β-Sn [I41/amd], +1.5% uniaxial strain along [100] by r²SCAN => min. optical phonon freq. at Γ (imag. as negative) 46.49 1/cm
sodium gold strontium selenide (NaAuSrSe₂) [P2/c] by r²SCAN => min. optical phonon freq. at Γ (imag. as negative) 43.13 1/cm, mean high-frequency relative permittivity 5.130, directionally averaged long-wavelength refractive index 2.265
ordered Mg₀.₂Zn₀.₈Se [I-4m2] by r2SCAN+D4 => min. optical phonon freq. at Γ (imag. as negative) 48.85 1/cm, mean high-frequency relative permittivity 5.885, directionally averaged long-wavelength refractive index 2.426, double refraction (ne − no) -0.026
Ca-Mg-Al compound CaMgAl [P-62m] by PET-OMat-S (machine-learned potential) => min. optical phonon freq. at Γ (imag. as negative) 114.6 1/cm